First-principles data

compound & symmetry & system & theory & remark & result & experiment \\
\hline
trigonal CaMg₂Bi₂(0001) surface & No. 164 & 7.6 Å thick film & DFT-r2SCAN & - & ionization potential 4.01 eV & - \\
tetragonal Al₂AsSb & No. 115 & - & DFT-PBEsol & - & hole mass (harmonic mean over directions) 0.188 m_e & - \\
MgZnO2 & R-3m & neutral Mg-on-Zn antisite, 52-atom cell, from the pure elements & DFT-r2SCAN & - & defect formation energy -2.90 eV & - \\
Cu2O & Pn-3m & (111) surface, 10.0 Å film & DFT-PBE & - & mean distance to the nearest neighbour 1.869 Å; distance between the film's outermost nuclei 8.876 Å; shortest distance between two atoms 1.842 Å & - \\
orthorhombic B₅P₃As₂ & No. 44 & Ge_P (site 2 of 2), 1/9 substitution & DFT-r2SCAN & doubtful & substitution energy 2.08 eV & - \\
thortveitite-type yttrium disilicate & - & neutral Oᵢ, 33 atoms/cell & HSE06+D3(BJ)-ATM & - & theoretical widest gap near the Fermi level 6.493 eV; theoretical gap between filled and empty levels 6.493 eV & - \\
monoclinic GeSi₂N₄ & No. 9 & Al_Si (site 2 of 2), 1/8 substitution & DFT-PBEsol & - & lattice constant a 6.553 Å; lattice constant b 9.388 Å; lattice constant c 5.711 Å; mean distance from the doped site to its 4 nearest neighbours 1.879 Å; change in volume per atom 1.485 % & - \\
beta-AgMgSb(100) surface & - & 6.7 Å thick film & DFT-PBE & - & mean distance to the nearest neighbour 2.761 Å; distance between the film's outermost nuclei 5.499 Å; shortest distance between two atoms 2.692 Å & - \\
monoclinic InGaAl₂N₄ & No. 8 & - & PET-MAD-S 1.6+D3(BJ) (machine-learned potential) & - & volume 11.7 Å³ per atom & - \\
orthorhombic cobalt sulfate & No. 63 & - & DFT-r2SCAN & - & largest spin moment on one atom 2.574 μB & ordered moment = 3.3 μB (α, for Co, 4.2 K) \\
Cu2Sb-type manganese aluminum germanide(001) surface & No. 129 & 11.7 Å thick film & DFT-PBE & - & work function 4.58 eV & - \\
trigonal Ti₂HfCN₂ & No. 156 & vanadium on the Ti site (next to 3 C and 3 N), dopant: V, 25% & DFT-r2SCAN & - & density of states within about 0.4 eV of the Fermi level 0.382 states/eV per atom & - \\
W2S3Se & Pm & sheet, 1 layer & rev-vdW-DF2 & doubtful & electron affinity 4.16 eV & - \\
monoclinic SnSSe & No. 6 & sheet, 2 ML & PBE+D3 & - & hole mass (harmonic mean over directions) 0.343 m_e & - \\
Li2AgAl & F-43m & (110) surface, 8.8 Å film & DFT-PBE & doubtful: it includes the strain energy of another functional's geometry & surface energy 0.87 J/m² & - \\
SnGeSeTe & P21/m & sheet, 4 layers & rev-vdW-DF2 & - & theoretical smallest direct gap 0.637 eV & - \\
CuPt-ordered GaAlAs2 & R3m & (11-20) surface, 6.1 Å film & DFT-PBE & - & ionization potential 5.20 eV & - \\
TiO2-II & Pbcn & (001) surface, 9.8 Å film & DFT-HSE06 & - & electron affinity 3.95 eV & TiO2 (phase not stated): electron affinity = 4.2 eV (approximate, solar cell photoanode) \\
rhombohedral Ti₅AlSiC₃ & No. 160 & neutral Al_Si, 40 atoms/cell & DFT (LDA) & - & density of states within about 0.4 eV of the Fermi level 0.327 states/eV per atom & - \\
FeSi-type RuSi & P213 & Ge substituting for Si, 1 in 16 & WC & doubtful: it includes the strain energy of another functional's geometry & substitution energy 0.92 eV & - \\
Mg4MnO5 & R-3m & - & DFT-PBE & - & lattice constant a 3.034 Å; lattice constant c 37.31 Å & - \\
monoclinic Ti₂Al₃Si & No. 6 & - & DFT-PBEsol & - & density of states within about 0.4 eV of the Fermi level 0.604 states/eV per atom; energy of mixing from TiSi2 and TiAl2 in the Cmcm structure 21.53 meV/atom & - \\
C & R-3 & (10-11) surface, 4.0 Å film, hydrogen-capped & HSE06@PBE & - & theoretical band gap 4.49 eV & bulk C (diamond, Fd-3m): band gap = 5.5 eV (300 K) \\
rhombohedral GeBi₂S₂Te₂ & No. 160 & - & rVV10 & - & mean electron mass 0.21 electron masses & - \\
Zr3TaSe8 & P2/m & sheet, 1 layer & PBE+D3(BJ) & - & energy of formation -1.08 eV per atom & - \\
orthorhombic Ni₂GeSi(010) surface & No. 26 & 16.9 Å thick film & DFT-PBEsol & - & work function 4.47 eV & - \\
WZrSe₄ & - & sheet & DFT-PBE & - & density of states within about 0.4 eV of the Fermi level 0.528 states/eV per atom & - \\
TaB2 & Cmmm & - & rSCAN & - & density of states within about 0.4 eV of the Fermi level 0.313 states/eV per atom & - \\
rhombohedral KScSTe(112̄0) surface & No. 160 & 4.1 Å thick film & DFT-PBEsol & - & ionization potential 5.08 eV & - \\
hexagonal Ti₄SiPd(112̄0) surface & No. 187 & 9.0 Å thick film & PET-MAD-S 1.6 (machine-learned potential) & - & surface energy 1.83 J/m² & - \\
rhombohedral In₂GaAl₂As₅ & No. 160 & - & DFT (LDA) & doubtful: the gap is so narrow that the bands may be crossed or inverted & theoretical smallest direct gap 0.032 eV & - \\
monoclinic Cd₂SSe & No. 8 & neutral v_S (site 1 of 3), 36 atoms per supercell, pure elements as reference & DFT (LDA) & doubtful: it includes the strain energy of another functional's geometry & defect formation energy 3.26 eV & - \\